Computed values

When TlGdSe2 (monoclinic) is measured, the density is 7.13 g/cm³ (X-ray).
Task: estimate the r²SCAN result for rhombohedral TlGdSe2 [R-3m].
Answer: ρ_calc 7.26 g/cm^3, decomposition energy ΔE_d (compound minus competing phases) -49 meV atom⁻¹ and cohesion energy 4.37 eV/atom

Task: estimate the r²SCAN result for tetragonal Zr6PdZn [I4/mmm].
Answer: volume 20.9 Å^3/atom

Q: What does r²SCAN give for the (331) cubic ScNi2Ge surface [Fm-3m] (NM calculation)?
A: The workfunction is 3.61 eV.

Task: estimate the Boltzmann equation in r2SCAN result for ThRu2P2 [Pnma].
Answer: proportion of κ_L due to wave-like phonon tunnelling at 300 K (Boltzmann equation, r2SCAN) 1.73 %, max/min LTC anisotropy at 300 K (DFT-r2SCAN + BTE) 1.50, smallest principal value of the lattice thermal conductivity tensor at 300 K from the Boltzmann transport equation with r²SCAN 7.30 W/m-K, mean relative phonon linewidth at 300 K (BTE, r2SCAN) 0.86 % and κ_l,avg at T = 300 K (r²SCAN) 8.86 W/m-K